| formula | system | functional | remark | segregation energy from its most stable site in bulk Cu (negative if bound) (most stable site) [eV] |
|---|---|---|---|---|
| O at the Σ13 (320)[001] symmetric tilt grain boundary in fcc Cu | 1.45 solute atoms per nm² | DFT (r2SCAN) | this method missed its lab check | -1.14 |